DFT results

According to MS1, the (010) surface of Pb4Cd2S3Se3 (C2/m) (18.5 Å film) (remark: doubtful: it includes the strain energy of another functional's geometry) has a surface energy of 0.34 J/m2.
At the HSEsol level, a (100)-oriented CsKS surface (No. 129) (10.1 Å thick film) (remark: doubtful: it includes the strain energy of another functional's geometry) shows a surface energy of 0.22 J/m2.
According to MACE-MPA-0 (machine-learned potential), a (11-20)-oriented Cr<sub>2</sub>RhN surface (No. 160) (4.0 Å thick film) has a surface energy of 2.24 J/m2.
According to MGGAC, a (110) film of Ti3Fe2Pd (about 8 Å thick (on the ordered crystal's own axes)) has a work function of 4.48 eV.
According to HSE06, silicon on the antimony site in Ba<sub>2</sub>Mg<sub>4</sub>Sn<sub>3</sub>Sb (No. 115) (site fraction 1/4) (remark: doubtful: it includes the strain energy of another functional's geometry) has a substitution energy of 1.22 eV.
According to LDA, Zn substituting for Au (11-fold site) in Au2CuSn (R3m) (12.5% Zn) has a density of states within about 0.4 eV of the Fermi level of 0.337 states/eV per atom.
According to r2SCAN+D4, Ca2Zn4Ga3Si (P-4m2) (remark: doubtful) has a density of states within about 0.4 eV of the Fermi level of 0.281 states/eV per atom.
At the vdW-DF-cx level, La<sub>3</sub>Ga<sub>3</sub>Al<sub>8</sub> (No. 71) shows a density of states within about 0.4 eV of the Fermi level of 0.362 states/eV per atom.
According to RS-DDH, a neutral Br vacancy in FrMnBr3 (P63/mmc) (30-atom cell) (remark: not the ground state) has a calculated widest gap near the Fermi level of 3.921 eV, a net spin moment of the cell of 31 μB and a largest spin moment on one atom of 4.680 μB.
At the TM level, mercury on the indium site in Ce<sub>3</sub>InC (No. 166) (site fraction 1/7) shows a net spin moment of the cell of 13.94 μB and a largest spin moment on one atom of 0.601 μB.
At the PBEsol level, a (010)-oriented Zr<sub>2</sub>PtGe surface (No. 11) (7.8 Å thick film) shows a calculated band gap of 0.00 eV.
At the r2SCAN level, a neutral aluminum vacancy defect in AlNbO<sub>4</sub> (No. 216) (cell size N<sub>atoms</sub> = 24) shows a calculated widest gap near the Fermi level of 4.847 eV and a calculated gap between filled and empty levels of 0.145 eV.
At the PBEsol level, a (110)-oriented Ba<sub>4</sub>SrAu<sub>5</sub> surface (No. 123) (11.0 Å thick film) shows a surface energy of 0.52 J/m2.
At the PBEsol level, the (110) surface of HfPdZn4 (P4/mmm) (10.6 Å film) shows a density of states within about 0.2 eV of the Fermi level of 0.521 states/eV per atom.
According to r2SCAN, gallium on the vanadium site in tetragonal LaVO<sub>4</sub> (No. 141) (site fraction 1/6) has a net spin moment of the cell of 2 μB and a largest spin moment on one atom of 0.382 μB.
At the PBEsol level, a neutral tin vacancy defect in TiMoSn (No. 139) (cell size N<sub>atoms</sub> = 30) shows a density of states within about 0.4 eV of the Fermi level of 0.823 states/eV per atom.
According to HSE06, boron on the carbon site (site 2 of 8) in Nb<sub>3</sub>Ti<sub>5</sub>C<sub>8</sub> (No. 160) (4.17% B doping) has a density of states within about 0.4 eV of the Fermi level of 0.195 states/eV per atom.
According to r2SCAN, VFe<sub>8</sub> (No. 139) (remark: doubtful) has a volume of 11.8 Å³/atom.
At the PBEsol level, a (001)-oriented HgCd<sub>2</sub> surface (No. 139) (17.3 Å thick film) (remark: doubtful) shows a density of states within about 0.2 eV of the Fermi level of 0.423 states/eV per atom.
According to r2SCAN, lutetium on the indium site (site 1 of 2) in bixbyite In<sub>2</sub>O<sub>3</sub> (No. 206) (site fraction 1/16) has a substitution energy of -4.73 eV.
According to HSE06, Fe<sub>3</sub>Si (No. 194) has a net moment of 1.92 μB/atom. As measured, Fe3Si (DO3, Fm-3m) has a saturation moment per atom of 1.2 μB (extrapolated to 0 K).
According to rev-vdW-DF2, a (110) film of Sr<sub>2</sub>Ir (t ≈ 8 Å, outermost Ir atoms replaced with Co) has a net moment of 0.26 μB/atom.
At the r2SCAN level, a (110)-oriented Li<sub>2</sub>CdSb surface (No. 225) (9.5 Å thick film) shows a work function of 3.58 eV.
At the r2SCAN level, a neutral Ba vacancy (18-fold site) in Ba3Ag8Ga3 (P-1) (28-atom cell, from the pure elements) shows a defect formation energy of 2.10 eV.
At the r2SCAN level, a neutral barium vacancy defect in Ba<sub>2</sub>CaRuO<sub>6</sub> (No. 87) (cell size N<sub>atoms</sub> = 30) (remark: not the ground state) shows a density of states within about 0.4 eV of the Fermi level of 0.378 states/eV per atom, a spin polarisation near the Fermi level of 85.62 %, a net spin moment of the cell of 3.999 μB and a largest spin moment on one atom of 1.150 μB.
According to rVV10, Pt<sub>5</sub>SSe<sub>4</sub>Te<sub>5</sub> (No. 156) has a density of states within about 0.4 eV of the Fermi level of 0.407 states/eV per atom.
According to PBEsol, a neutral cobalt-on-nickel antisite defect (next to 8 Al, 2 Co and 4 Rh) in Rh<sub>3</sub>CoNi<sub>3</sub>Al<sub>7</sub> (No. 1) (28 atoms per supercell, pure elements as reference) has a defect formation energy of -0.02 eV.
According to r2SCAN, HfNbPd (P4/nmm) has a lattice constant a of 3.413 Å, a lattice constant c of 9.319 Å, a density of 11.56 g/cm³, a mean distance to the nearest neighbour of 2.759 Å and a shortest distance between two atoms of 2.756 Å.
According to PET-OMat-S (machine-learned potential), the (11-20) surface of MgHf4InN2 (P-6m2) (8.0 Å film) has a surface energy of 1.68 J/m2.
According to r2SCAN, a neutral gallium-on-antimony antisite defect (site 1 of 4) in Ga<sub>2</sub>AlSb<sub>3</sub> (No. 25) (cell size N<sub>atoms</sub> = 24) (remark: doubtful) has a net spin moment of the cell of 0.443 μB and a largest spin moment on one atom of 0.059 μB.
According to PBEsol, Li<sub>6</sub>AsSb (No. 187) has a mean electron mass of 0.28 m_e.
At the rev-vdW-DF2 level, SrRh2As2 (P21/c) shows a density of states within about 0.4 eV of the Fermi level of 0.415 states/eV per atom.